Simulation summary

formula & symmetry & theory & remark & energy of mixing from SbGaSe2Te and SbGaSe2S in the Pm structure [meV/atom] \\
\hline
Sb2Ga2Se4TeS & Pm & PBE+D3(BJ) & doubtful: the cell and its end members may not have kept one structure & 3.655 \\